Calculated properties

[DFT-PBEsol] CNTa4(010) surface (C2/m), 9.3 Å thick layer: WF = 3.75 eV
[DFT-PBEsol] Mo3NiRu2(11-20) surface (P-6m2), 6.8 Å thick layer: WF = 4.34 eV
[DFT-HSE06] RhCu2Al3 (P-3m1), (11-20) surface, 4.2 Å film: WF = 4.77 eV
[BEEF-vdW] AsBaSc(101) surface (P4/nmm), 7.9 Å thick layer: WF = 2.57 eV
[rVV10] Zr2SSeTe2 (Pm), sheet, 4 layers (remark: doubtful): WF = 4.97 eV
[DFT-r2SCAN] CaCu4Mg2, film, in (100) orientation,, ca. 13 Å thick, in the ordered crystal's own setting, outermost Cu sites occupied by Co: WF = 4.00 eV
[DFT-PBEsol] Ag4CuLa5(101) surface (P4/mmm), 7.2 Å thick layer: WF = 3.22 eV
[DFT-HSE06] In3PSb2(11-20) surface (P-3m1), 6.0 Å thick layer: WF = 4.19 eV